Compound; Space group; Method; Heat of formation [eV per atom]
cubic zinc aluminum selenide (ZnAl2Se4); Fd-3m, no. 227; HSE06+D3; -0.97